compound  symmetry  system  functional  remark  result  observed
ordered Ta₀.₅Nb₀.₅Mo₆  R3̄  -0.75% biaxial strain in the (0001) plane  hybrid DFT (HSE06)  -  calculated band gap 0.0 eV  -
W₂Sn₃S₆Se₄  P3m1  -  r2SCAN+rVV10  -  density of states within about 0.4 eV of the Fermi level 0.226 states/eV per atom  -
Heusler NbCo₂Al  Fm3̄m  -1.5% uniaxial strain along [001], other dimensions held  DFT (r2SCAN)  -  net magnetic moment 0.5 μB/atom  unstrained NbCo2Al (Fm-3m): saturation moment per atom = 0.338 μB (at 4.2 or 5 K)
Ba₂Au₂Zn  C2/m  -1.6% biaxial strain in the (001) plane  PET-OMAD-S (machine-learned potential)  -  energy relative to the unstrained cell 2.596 meV/atom; mean in-plane stress, positive in tension -0.893 GPa  -
CoNiPt2  P-6m2  -  hybrid DFT (HSE06)  -  volume 14 Å³/atom  -
Ni₉AuBi₂  P4/mmm  -  DFT-LDA  -  net magnetic moment 0.0 μB/atom  -
Au3Cu4In2  C2/m  on the lattice of Au3Ag4In2  vdW-DF3-opt2  -  calculated band gap 0.0 eV  -
Ru₇Co  Fm3̄m  +1.6% biaxial strain in the (001) plane, other dimensions held  DFT (PBEsol)  -  density of states within about 0.2 eV of the Fermi level 1.109 states/eV per atom; energy relative to the unstrained cell 15.28 meV/atom; mean in-plane stress, positive in tension 11.17 GPa  -
Mn₃Co₄  I4mm  -  DFT (r2SCAN)  -  net magnetic moment 2.6 μB/atom  -
Mg₂CdHgTe₄  I4̄  -  DFT (PBEsol)  -  volume 34 Å³/atom  -
Pt2CoNiGe2  P-4m2  on the lattice of Pt2NiPdGe2  DFT-LDA  -  density of states within about 0.2 eV of the Fermi level 0.500 states/eV per atom  -
BaCu3O4  Cmmm  -1.5% uniaxial strain along [100]  DFT (r2SCAN)  doubtful: the cells may be in different spin or electronic states, so their differences needn't come from the stated change  mean transverse strain 0.653 %  -